r2SCAN+rVV10 predicts that Ca substituting for Sn (site 1 of 2) in FeSn2 (space group Fmmm) (1 in 24) (remark: doubtful: it includes the strain energy of another functional's geometry) has a ΔE_sub of -0.6 eV.
DFT-LDA predicts that the I_S defect (site 3 of 6) in Bi3InS6 (space group Cm) (1 in 18) (remark: doubtful: it includes the strain energy of another functional's geometry) has a ΔE_sub of 0.2 eV.
OFR2 gives In substituting for Al in MnAl12 (space group Im-3) (1 in 24) (remark: doubtful: it includes the strain energy of another functional's geometry) a ΔE_sub of 0.7 eV.
rVV10 predicts that the La_Ta defect (site 1 of 2) in 6R-TaSe2 (1 in 8) has a ΔE_sub of -0.6 eV.
PET-MAD-S 1.6 (machine-learned potential) gives the W_Sc defect (12-fold site) in Sc4O (space group Pm-3m) (1 in 32) a ΔE_sub of 0.5 eV.
PET-MAD-S 1.6+D3(BJ) (machine-learned potential) gives the Ag_Mg defect (site 1 of 3) in K2Mg3SiP4 (space group C2) (1 in 9) a ΔE_sub of 2.1 eV.
r2SCAN meta-GGA predicts that the Cd_Pd defect in Y3PdAg2 (space group P-3m1) (1 in 6) has a ΔE_sub of 0.9 eV.
HSE06 hybrid DFT gives the Zr_Ti defect in Ti2MoSb (space group P4/mmm) (1 in 16) a ΔE_sub of 0.2 eV.